First-principles data

Ir4MgLa2As3 (P-4m2) was studied in r2SCAN, where its CIELAB lightness L* equals 74, its CIELAB red-green coordinate a* equals 0.00, its CIELAB b* equals 0.00 and its CIE 1976 a,b chroma equals 0.00.

SnK2RbSb3 (Cm) was studied in r²SCAN+rVV10, where its CIELAB lightness L* equals 66, its CIELAB red-green coordinate a* equals -2, its CIELAB b* equals -3 and its CIE 1976 a,b chroma equals 4.

Within r2SCAN, Rh2ThSi2 (I4/mmm) is found to have a CIELAB lightness L* of 74, a CIELAB red-green coordinate a* of 1, a CIELAB b* of 3 and a CIE 1976 a,b chroma of 3.

BiYLaTe (R3m) was studied in r²SCAN+rVV10, where its CIELAB lightness L* equals 64, its CIELAB red-green coordinate a* equals -3, its CIELAB b* equals -4 and its CIE 1976 a,b chroma equals 5.

Within r2SCAN, L21 SnFeRh2 is found to have a CIELAB lightness L* of 77, a CIELAB red-green coordinate a* of 2, a CIELAB b* of 0.00 and a CIE 1976 a,b chroma of 2.

Mg2Pd5Al (Pbam) was studied in r2SCAN, where its CIELAB lightness L* equals 84, its CIELAB red-green coordinate a* equals 2, its CIELAB b* equals 5 and its CIE 1976 a,b chroma equals 5.

Within r2SCAN, AgCu6Pt (P4/mmm) is found to have a CIELAB lightness L* of 85, a CIELAB red-green coordinate a* of 1, a CIELAB b* of 8 and a CIE 1976 a,b chroma of 8.

Within r2SCAN, Ni4ZnGa3 (P4/mmm) is found to have a CIELAB lightness L* of 70, a CIELAB red-green coordinate a* of 4, a CIELAB b* of 2 and a CIE 1976 a,b chroma of 4.

Within r²SCAN+rVV10, Y5Te4Se (I4/mmm) is found to have a CIELAB lightness L* of 60, a CIELAB red-green coordinate a* of 18, a CIELAB b* of 18 and a CIE 1976 a,b chroma of 26.

Within r2SCAN, Al2Rh4La3 (C2/m) is found to have a CIELAB lightness L* of 78, a CIELAB red-green coordinate a* of 0.00, a CIELAB b* of 1 and a CIE 1976 a,b chroma of 1.

Within r2SCAN, AgCe2O2S2 (P-3m1) is found to have a CIELAB lightness L* of 59, a CIELAB red-green coordinate a* of -4, a CIELAB b* of 0.00 and a CIE 1976 a,b chroma of 4.

Within r2SCAN, Bi2Au3Pd2 (P-1) is found to have a CIELAB lightness L* of 82, a CIELAB red-green coordinate a* of 0.00, a CIELAB b* of 3 and a CIE 1976 a,b chroma of 3.

Within r2SCAN, Ni2Zr2Si3 (Cmcm) is found to have a CIELAB lightness L* of 77, a CIELAB red-green coordinate a* of 0.00, a CIELAB b* of 5 and a CIE 1976 a,b chroma of 5.

MgGa6Sn (P4/mmm) was studied in r2SCAN, where its CIELAB lightness L* equals 96, its CIELAB red-green coordinate a* equals 0.00, its CIELAB b* equals 0.00 and its CIE 1976 a,b chroma equals 0.00.

Within r2SCAN, Bi3Pd12Ti (P4/mmm) is found to have a CIELAB lightness L* of 84, a CIELAB red-green coordinate a* of -1, a CIELAB b* of 2 and a CIE 1976 a,b chroma of 2.

Within r2SCAN, Al4Th8H11 (P-42m) is found to have a CIELAB lightness L* of 82, a CIELAB red-green coordinate a* of 0.00, a CIELAB b* of 2 and a CIE 1976 a,b chroma of 2.

Within r2SCAN, Ca2AgGa2 (P4/mbm) is found to have a CIELAB lightness L* of 84, a CIELAB red-green coordinate a* of 2, a CIELAB b* of 3 and a CIE 1976 a,b chroma of 4.

Within r2SCAN, Ru2PdAl3 (Cmmm) is found to have a CIELAB lightness L* of 75, a CIELAB red-green coordinate a* of 2, a CIELAB b* of 2 and a CIE 1976 a,b chroma of 3.

SnZn2Ti (P4/mmm) was studied in r2SCAN, where its CIELAB lightness L* equals 76, its CIELAB red-green coordinate a* equals 1, its CIELAB b* equals 1 and its CIE 1976 a,b chroma equals 2.

Al2Ga4Sr3 (C2/m) was studied in r2SCAN, where its CIELAB lightness L* equals 80, its CIELAB red-green coordinate a* equals -2, its CIELAB b* equals 0.00 and its CIE 1976 a,b chroma equals 2.

Within r2SCAN, SnPt9Ti2 (P4/mmm) is found to have a CIELAB lightness L* of 83, a CIELAB red-green coordinate a* of -2, a CIELAB b* of -2 and a CIE 1976 a,b chroma of 2.

Within r2SCAN, GaCu7 (Fm-3m) is found to have a CIELAB lightness L* of 85, a CIELAB red-green coordinate a* of 2, a CIELAB b* of 13 and a CIE 1976 a,b chroma of 14.

Within r2SCAN, ZnNi2Sc (I4/mmm) is found to have a CIELAB lightness L* of 75, a CIELAB red-green coordinate a* of 4, a CIELAB b* of -1 and a CIE 1976 a,b chroma of 4.

Within r2SCAN, CaPt2Ge (Cmcm) is found to have a CIELAB lightness L* of 77, a CIELAB red-green coordinate a* of 1, a CIELAB b* of 0.00 and a CIE 1976 a,b chroma of 1.